Calculated properties

| formula | system | theory | remark | result |
|---|---|---|---|---|
| splitting of adsorbed CH₃OH into adsorbed CH₂OH and one hydrogen adatom on the silicon-terminated (101̄1) plane of hexagonal MoSi₂ | - | harmonic transition-state theory on r2SCAN+rVV10//rev-vdW-DF2 | the same calculation in rev-vdW-DF2 missed its lab check on barriers; the surface itself rearranges | log10 k_b (s⁻¹ per site, unit coverages) at 300 °C -2.3 |
| the reaction SiHCH2CHCH2* → CH2CHCH2* + SiH* on Ni/Si-terminated NiSi(111) | - | harmonic transition-state theory on optB88-vdW//rev-vdW-DF2 | the same calculation in rev-vdW-DF2 missed its lab check on barriers | log10 k_b (s⁻¹ per site, unit coverages) at 300 °C -0.4 |
| decomposition of surface-bound MoO(OH)I₂ to surface-bound MoO₂I₂ and hydrogen adatom on Mo(111) | - | harmonic transition-state theory on RPBE//rev-vdW-DF2 | a bond is so stretched that an adsorbate may be little more than its pieces; the barrier may be far too high, as the path may not begin at the reactant's lowest pose | log10 k_b (s⁻¹ per site, unit coverages) at 300 °C -7.8 |
| SiI₃N(CH₃)₂(ads) → N(CH₃)₂(ads) + SiI₃(ads) on Si-terminated t-WSi₂(112) | - | harmonic transition-state theory on RPBE//rev-vdW-DF2 | only an estimate, as no saddle converged; further bonds break past the saddle | log10 k_b (s⁻¹ per site, unit coverages) at 300 °C -5.9; common logarithm of the reaction probability per molecule striking the surface from the gas at 300 °C -13.6 |
| reaction NiCp(NO)* → Ni(cyclo[CCHCHCHCH])(NO)* + H* on Ni(111) | - | harmonic transition-state theory on r2SCAN+rVV10//rev-vdW-DF2 | the same calculation in rev-vdW-DF2 missed its lab check on barriers; a ligand is bound by another atom than usual | log10 k_b (s⁻¹ per site, unit coverages) at 300 °C 2.1 |
| reaction Al(N(CH3)3)* → Al* + N(CH3)3* on Rh(111) precovered with 9.9 AlCl per nm² | periodic surface cell of 1.01 square nanometres | harmonic transition-state theory on r2SCAN+rVV10//rev-vdW-DF2 | the same calculation in rev-vdW-DF2 missed its lab check on clean surfaces' barriers; the layer rearranges into a higher form than its reference, and a lower one may exist; the saddle has no imaginary mode on a rigid slab; the surface itself rearranges; the slab's lower magnetic state isn't used; may be too fast, as any rise to the separated fragments isn't counted | log10 k_b (s⁻¹ per site, unit coverages) at 300 °C 1.4 |
| reaction Co(tmeda)(C2H5)Cl* → Co(tmeda)Cl* + C2H5* on Al/Co-terminated CoAl(110) | tmeda: tetramethylethylenediamine | harmonic transition-state theory on optB88-vdW//rev-vdW-DF2 | the same calculation in rev-vdW-DF2 missed its lab check on barriers; a lower path, on which other bonds change too, may exist; no saddle, as the path falls straight to the products | log10 k_b (s⁻¹ per site, unit coverages) at 300 °C 1.1 |
| the reaction Ru(EtCp)(dmpd)* + O* → Ru(cyclo[C(CHCH3)CHCHCHCH])(dmpd)* + OH* on Ru(10-11) | dmpd: 2,4-dimethylpentadienyl | harmonic transition-state theory on RPBE//rev-vdW-DF2 | close to its periodic image, so may depend on the cell's size | log10 k_b (s⁻¹ per site, unit coverages) at 300 °C -7.9 |
| loss of a C atom from CHC* to the Co/Si-terminated CoSi(100) surface, leaving CH* + C* | - | harmonic transition-state theory on r2SCAN+rVV10//rev-vdW-DF2 | the same calculation in rev-vdW-DF2 missed its lab check on barriers; the surface itself rearranges; the slab's lower magnetic state isn't used | log10 k_b (s⁻¹ per site, unit coverages) at 300 °C 4.9 |
| formation of SiI₂* and an adsorbed chlorine atom from SiClI₂* on silicon-terminated C49-type TiSi₂(021) (Miller indices for a < c < b) | - | harmonic transition-state theory on optB88-vdW//rev-vdW-DF2 | the same calculation in rev-vdW-DF2 missed its lab check on barriers; an adsorbate has partly split; the barrier may be far too high, as the path may not begin at the reactant's lowest pose | log10 k_b (s⁻¹ per site, unit coverages) at 300 °C 2.5 |
| decomposition of surface-bound CH₃CHNCH₃ to surface-bound CH₃CNCH₃ and hydrogen adatom on Cu(111) | - | harmonic transition-state theory on RPBE//rev-vdW-DF2 | - | log10 k_b (s⁻¹ per site, unit coverages) at 300 °C 7.8; common logarithm of the reaction probability per molecule striking the surface from the gas at 300 °C -14.6 |
| the reaction Pt(CH3)2* → Pt(CH2)(CH3)* + H* on Si-terminated PtSi(011) (axes b < a < c) | - | harmonic transition-state theory on r2SCAN+rVV10//rev-vdW-DF2 | the same calculation in rev-vdW-DF2 missed its lab check on barriers | log10 k_b (s⁻¹ per site, unit coverages) at 300 °C -2.6 |
| P2* → 2 P* on the Si-terminated (101̄2) surface of TaSi₂ | - | harmonic transition-state theory on optB88-vdW//rev-vdW-DF2 | the same calculation in rev-vdW-DF2 missed its lab check on barriers | log10 k_b (s⁻¹ per site, unit coverages) at 300 °C 6.8 |
| the reaction SiH2I* → SiHI* + H* on Si-terminated NbSi2(10-12) | - | harmonic transition-state theory on RPBE//rev-vdW-DF2 | further bonds break past the saddle | log10 k_b (s⁻¹ per site, unit coverages) at 300 °C 9.9 |
| dissociation of adsorbed AlH(CH₃)₂Cl into adsorbed Al(CH₃)₂Cl and H on the Al/Ir-terminated IrAl(110) surface | - | harmonic transition-state theory on r2SCAN+rVV10//rev-vdW-DF2 | the same calculation in rev-vdW-DF2 missed its lab check on barriers | log10 k_b (s⁻¹ per site, unit coverages) at 300 °C 11.3 |
| Mo(NH₂)(CO)₂* → Mo(NH)(CO)₂* + H* on the Mo/N-terminated β-Mo₂N(001) surface | - | harmonic transition-state theory on rev-vdW-DF2 | this method missed its lab check on barriers | log10 k_b (s⁻¹ per site, unit coverages) at 300 °C 0.8 |